PBEsol predicts that PdCuP in P-62m has a density of states within about 0.4 eV of the Fermi level of 0.390 states/eV per atom.
PBE gives In incorporated on the Ge sublattice (In_Ge) in Ti3VSi2Ge2 in Pmmm, #47 (1 out of 8) a density of states within about 0.4 eV of the Fermi level of 0.705 states/eV per atom.
LAK predicts that PtNi3Si4 in Pm has a density of states within about 0.4 eV of the Fermi level of 0.269 states/eV per atom.
r2SCAN gives TiNiSi4 in P4/mmm, #123 a density of states within about 0.4 eV of the Fermi level of 0.303 states/eV per atom.
r2SCAN gives Al in I4/mmm, #139 a density of states within about 0.4 eV of the Fermi level of 0.353 states/eV per atom.
PBE gives CaCu5-type LaNi5 in P6/mmm a density of states within about 0.4 eV of the Fermi level of 1.100 states/eV per atom, a spin polarisation near the Fermi level of -21.27 % and a largest spin moment on one atom of 0.256 μB.
optB88-vdW gives Hf3Zr2S5Te5 in P3m1, #156 (remark: doubtful) a density of states within about 0.4 eV of the Fermi level of 0.212 states/eV per atom.
r2SCAN gives Zr incorporated on the Ta sublattice (Zr_Ta) (site 1 of 2) in Ta4NbVC4 in C2/m, #12 (12.5% Zr-doped) a density of states within about 0.4 eV of the Fermi level of 0.314 states/eV per atom.
PBE predicts that In substituting for Ag in Ag3Li3Ga2 in P-6m2 (1 in 9) has a density of states within about 0.4 eV of the Fermi level of 0.331 states/eV per atom.
r2SCAN gives a neutral H interstitial defect (H_i) in FeB-type TiSi in Pnma, #62 (simulation box of 32 atoms) a density of states within about 0.4 eV of the Fermi level of 0.365 states/eV per atom.
PBEsol predicts that ordered Ta0.5Nb0.5C in P-6m2, #187 has a density of states within about 0.4 eV of the Fermi level of 0.422 states/eV per atom.
LDA predicts that ordered InP0.5Sb0.5 in P3m1, #156 has a density of states within about 0.4 eV of the Fermi level of 0.068 states/eV per atom.